First-principles data

Compound & Symmetry & System & Functional & Result & measured \\
\hline
InGa5PAs5 & P2 & point defect Te_As (site 3 of 3), 1 out of 10 & DFT (r2SCAN) & cell parameter a 5.784 Å; lattice parameter b 5.775 Å; lattice parameter c 9.101 Å; average distance from the impurity site to the 4 nearest atoms 2.739 Å; relative change in mean atomic volume 3.715 % & - \\
tetragonal Fe2B & I4/mcm & - & DFT (PBEsol) & formation enthalpy -0.36 eV per atom & formation enthalpy = -71.2 kJ/mol, or -0.246 eV/atom (tetragonal) \\
Hf2ZrTiS8 & P3m1 & point defect V_Hf^0 (site 1 of 2), 36-atom host supercell, chemical potentials taken from the elemental phases & rVV10 & defect formation enthalpy ΔHf 7.16 eV & - \\
Mn2Fe3Pt3Ni8 & Pm & point defect Ag_Mn (next to 1 Fe, 1 Mn, 8 Ni and 2 Pt), 1 out of 4 & DFT (PBEsol) & substitutional energy 0.85 eV & - \\